Simulation summary

formula & symmetry & method & energy separation between the spin-up and spin-down valence band maxima [eV] & width of the fully spin-polarized energy window above the CBM [eV] \\
\hline
NiSiF6·6H2O & R-3 & r2SCAN+U+rVV10 & 0.28 & 0.20 \\
NaUCl6 & C2/m & r2SCAN+rVV10 & 1.04 & 0.28 \\
Ni3TiSb2(PO4)6 & R3 & r2SCAN+U & 0.03 & 0.04 \\
Ti3ICl7 & Cm & r2SCAN+U+rVV10 & 0.90 & 0.01 \\
Pb2IrF8 & C2/m & r²SCAN & 0.30 & 1.67 \\
KNiScCl6 & P312 & r2SCAN+U+rVV10 & 0.25 & 0.62 \\
Ac2MgFeO6 & C2/m & r2SCAN+U & 0.69 & 1.38 \\
LaCm3(PO4)4 & Cm & r²SCAN & 0.01 & 0.19 \\
Ca3Ce2PuN6 & C2/m & r²SCAN & 0.84 & 0.14 \\
Tl2InNpBr8 & P2/m & r2SCAN+U & 0.67 & 0.08 \\
CuC10N3H9Cl2 & C2 & r2SCAN+rVV10 & 0.02 & 2.01 \\
V2O2(AsO4) & P212121 & r2SCAN+U & 2.07 & 1.20 \\
Na3Ca2TcO6 & C2/m & r²SCAN & 1.62 & 0.77 \\
RaMnF6 & R-3m & r2SCAN+U & 0.10 & 0.70 \\
CrBr3 & R-3 & r2SCAN+U+rVV10 & 0.22 & 1.27 \\
Tl2NpO2F4 & C2/m & r2SCAN+U & 0.11 & 0.32 \\